DFT results

Compound  Symmetry  Case  Method  Remark  Result
TaPt5  #12  -  PBEsol  -  formation enthalpy -0.5 eV/atom
Ga2SiGeO6  #157  -  LDA  doubtful: it includes the strain energy of another functional's geometry  energy relative to the composition-weighted average of GaGeO3 and GaSiO3 in their P-31m forms -12.46 meV per atom
Pb4Hg4Se7S  P3m1  -  PBEsol  -  formation enthalpy -0.3 eV/atom
Au2InSn  -  (11-20)-cut slab, ~8 Å thick, indexed on the ordered crystal's axes, outermost In replaced by Al  PBEsol  -  average nearest-neighbor distance 2.653 Å; thickness d from the bottommost to the topmost atom 5.625 Å; nearest-neighbour distance from a substitution site to the rest of the slab 2.545 Å
Y3AgAl3Ge2  #157  neutral germanium vacancy, 27-atom supercell, referenced to the pure elements  PBEsol  -  formation energy 2.3 eV
MoRuCoAl9  R3  Fe substituting for Co, 1 in 4  SevenNet-0 (machine-learned potential)  -  substitutional energy 0.3 eV
CdI2  -  neutral I vacancy in a sheet, 36-atom cell, I-rich  HSE06  doubtful: it includes the strain energy of another functional's geometry  formation energy 2.8 eV
A15 Ti3Au  -  molybdenum atom occupying a gold lattice site, 1-in-8 replacement  PBEsol  -  substitutional energy 1.8 eV
MgPb4Se5  #12  -  HSEsol  -  theoretical lowest direct bandgap 1.239 eV; directionally averaged hole effective mass (harmonic mean) 0.178 mₑ
Pb4Sn3S5Se2  #8  neutral interstitial lithium atom, periodic cell with 42 atoms  GAM  -  theoretical largest eigenvalue gap in the neighborhood of the Fermi level 0.289 eV; theoretical highest occupied to lowest unoccupied eigenvalue gap 0.000 eV
PbSnSSe  #11  -  TM  doubtful  directionally averaged hole effective mass (harmonic mean) 0.151 mₑ
Ir2ZnAl  #225  (110) facet, film thickness 6.3 Å  HISS+SOC  -  work function Φ 4.9 eV
Ir3Si  -  (101)-cut slab, approximately 11 Å thick, with Ru on the outermost Ir sites  r2SCAN  -  work function Φ 4.9 eV
RbCaVCl6  P312  -  r2SCAN  -  largest atomic spin magnetic moment 1.914 Bohr magnetons
YRh3Cu2  P6/mmm  neutral Y vacancy, 36-atom cell, from the pure elements  r2SCAN  -  formation energy 5.6 eV
WMoSeTe3  #6  bismuth atom occupying a tellurium lattice site (site 3 of 6), 16.7% Bi substitution  rev-vdW-DF2  -  density of states within about 0.4 eV of the Fermi energy 0.444 states/eV per atom